Calculations on monoclinic Pb5SnSeTe3S2 [Pm] with PET-OMat-S (machine-learned potential) yield a bulk modulus B0 of 27 GPa.

With PET-MAD-S 1.6 (machine-learned potential), we obtain for monoclinic Sn4Pb4S2Te3Se3 [P2/m] a bulk modulus B0 of 45 GPa.

Calculations on tetragonal Bi2InY [P4/mmm] with DFT (PBEsol) yield a bulk modulus B0 of 54 GPa.

Calculations on MoW5Ir4Ni2 [Cm] with MACE-MPA-0 (machine-learned potential) yield a bulk modulus B0 of 310 GPa.

Calculations on tetragonal Au3Mn [I4/mmm] with r2SCAN meta-GGA yield a bulk modulus B0 of 139 GPa.

Calculations on tetragonal Al2In2CaSrSe8 [P422] with PET-MAD-S 1.6+D3(BJ) (machine-learned potential) yield a bulk modulus B0 of 35 GPa.

Calculations on monoclinic Pt4Co2Fe3 [C2/m] with EAM (force field) yield a bulk modulus B0 of 208 GPa.

With PET-OMat-S (machine-learned potential), we obtain for monoclinic Zn6Cu2Mn [C2/m] (remark: not the ground state) a bulk modulus B0 of 91 GPa.

Calculations on NbW4Mo [C2/m] with PET-OMAD-S (machine-learned potential) yield a bulk modulus B0 of 265 GPa.

Calculations on orthorhombic Zr3C2 [Immm] with PET-OMat-S (machine-learned potential) yield a bulk modulus B0 of 154 GPa.

With DFT (PBEsol), we obtain for monoclinic Sc6O5 [C2/m] a bulk modulus B0 of 167 GPa.

Calculations on monoclinic Be2Ge2P3Sb [C2] with r2SCAN meta-GGA yield a bulk modulus B0 of 81 GPa.

Calculations on monoclinic ZnHg2Te3 [Cc] with Stillinger-Weber (force field) yield a bulk modulus B0 of 46 GPa.

Calculations on monoclinic Al2MgSe2Te2 [C2] with r2SCAN meta-GGA yield a bulk modulus B0 of 35 GPa.

Calculations on rhombohedral AlGa8Pd6 [R-3] with MACE-MPA-0 (machine-learned potential) yield a bulk modulus B0 of 104 GPa.

With DFT (PBEsol), we obtain for orthorhombic Pb6Ni2SrBa [Amm2] a bulk modulus B0 of 54 GPa.

With PET-OMAD-S (machine-learned potential), we obtain for SrGaSb [Pnma] a bulk modulus B0 of 38 GPa.

Calculations on monoclinic AlBa2SiP [P21/m] with MACE-MPA-0 (machine-learned potential) yield a bulk modulus B0 of 37 GPa.

With PET-OMAD-S (machine-learned potential), we obtain for Ba3Pd2Ga2 [Immm] a bulk modulus B0 of 38 GPa.

Calculations on rhombohedral CrCsTe2 [R-3m] with DFT (PBEsol) yield a bulk modulus B0 of 36 GPa.

With DFT (PBEsol), we obtain for tetragonal Nb2TaZr [P4/mmm] a bulk modulus B0 of 150 GPa.

With PET-OMat-S (machine-learned potential), we obtain for orthorhombic PtNiCoCr [Pmmm] a bulk modulus B0 of 158 GPa.

With rVV10, we obtain for CaSn2O3 [Pnma] a bulk modulus B0 of 31 GPa.

With DFT (PBEsol), we obtain for hexagonal Pd2RuMg3Ge3 [P-62m] a bulk modulus B0 of 113 GPa.

With DFT (PBEsol), we obtain for CaAgCuSi2 [I-4m2] a bulk modulus B0 of 96 GPa.

Calculations on tetragonal AgNiTi [I4mm] with MACE-MPA-0 (machine-learned potential) yield a bulk modulus B0 of 127 GPa.

With PET-OMat-S (machine-learned potential), we obtain for orthorhombic AgCuRu6Ti8 [Fmm2] a bulk modulus B0 of 179 GPa.

With MACE-MPA-0 (machine-learned potential), we obtain for orthorhombic Au2Cu2Ni5 [Immm] a bulk modulus B0 of 157 GPa.

With PET-OMat-S (machine-learned potential), we obtain for tetragonal Ag2BeSiSe4 [I-4] a bulk modulus B0 of 56 GPa.

With PET-OMat-S (machine-learned potential), we obtain for tetragonal NiCo4 [I4/m] a bulk modulus B0 of 169 GPa.

Calculations on cubic Ru4Cr3V [Im-3m] with DFT (PBEsol) yield a bulk modulus B0 of 261 GPa.

With DFT (PBEsol), we obtain for orthorhombic Mo4N3 [Imm2] a bulk modulus B0 of 364 GPa.